formula, symmetry, case, functional, mean density of states in a window of roughly ±0.4 eV centred on EF [states/eV per atom]
La5Sn2O12, No. 12, "Tl substituting for Sn, substituted fraction x = 1/4", r2SCAN+SOC, 0.890